## Nb$_2$SrBaO$_6$ (space group P4/mmm)
DFT-PBE results
remark: doubtful: it includes the strain energy of another functional's geometry
ΔE$_{mix}$ vs. P4/mbm SrNbO$_3$ and P4/mbm BaNbO$_3$: 1.857 meV atom⁻¹